Neutral interstitial Cd in tetragonal PbCdTi₂ in I4/mmm, #139 (supercell size: 32 atoms) was studied in DFT (PBEsol), where its mean density of states in a window of roughly ±0.4 eV centred on E_F equals 0.971 states/eV per atom. Within PBE+D3(BJ), the (11-20) surface of InAlPAs in R3m (12.2 Å film) is found to have a theoretical band-gap energy of 1.05 eV. Within DFT (PBE), Li4Ge4TaNb3O20 in Pm is found to have a volume of 12.6 Å³/atom. A neutral W-on-Mo antisite defect in orthorhombic ordered W₀.₅Mo₀.₅Ge₀.₅Si₁.₅ in Amm2, #38 (36-atom cell, μ_i = μ_i(pure element)) was studied in PET-OMat-S (machine-learned potential), where its defect formation enthalpy ΔH_f equals 0.50 eV. Within DFT (PBEsol), the (100) surface of TiSi in Cmmm (5.4 Å film) is found to have a workfunction of 3.97 eV. Within DFT-LDA, a two-dimensional structure of rhombohedral Bi₃Se₄ in R3̄m, #166 (1-layer) is found to have a mean density of states in a window of roughly ±0.2 eV centred on E_F of 0.343 states/eV per atom. Within vdW-DF-cx, Sb incorporated on the N sublattice (next to 5 Sc) in monoclinic ordered Sc₀.₇₅Ga₀.₂₅N in Pm, #6 (1 of 16 replaced) (remark: doubtful: it includes the strain energy of another functional's geometry) is found to have a substitution energy of 6.39 eV. Within HSE06@PBE, Se incorporated on the Te sublattice in a sheet of molybdenum(IV) telluride (MoTe₂) (1 of 24 replaced) is found to have a theoretical max. energy gap near E_F of 1.710 eV and a theoretical energy separation between the highest filled and lowest empty states of 1.710 eV. Within DFT (PBE), a sheet of WS2 is found to have an E_vac − E_CBM of 3.91 eV. arsenopyrite (iron arsenide sulfide) was studied in r2SCAN meta-GGA, where its theoretical lowest direct band-gap energy E_dir equals 1.082 eV. Measurements on it find a band gap of 0.78 eV. Within DFT (PBEsol), a (001)-oriented surface of vaesite (nickel disulphide) (5.5 Å thin film) is found to have a γ_surf of 0.36 J/m^2. Within r2SCAN meta-GGA, Na3VO4 in I-42m is found to have a lattice parameter along the a axis of 4.987 angstrom and a cell parameter along the c axis of 9.469 angstrom. Within DFT (PBEsol), a monoclinic Ni₄WHf(100) slab in C2/m, #12 (3.9 Å thin film) is found to have an average nearest-neighbour interatomic distance of 2.509 angstrom, a film thickness measured between the outermost atomic centers of 2.656 angstrom and a shortest interatomic distance of 2.464 angstrom. Within RPBE, monoclinic ordered In₀.₅GaAl₀.₅O₃ in Cm, #8 is found to have a theoretical max. energy gap near E_F of 2.159 eV and a theoretical energy separation between the highest filled and lowest empty states of 2.159 eV. Within DFT (PBE), the (11-20) surface of GeSnC2 in R3m (6.8 Å film) is found to have a workfunction of 4.23 eV. The (10-10) surface of Zr2NbN3 in P-3m1 (11.0 Å film) was studied in DFT (PBEsol), where its mean density of states in a window of roughly ±0.2 eV centred on E_F equals 0.456 states/eV per atom.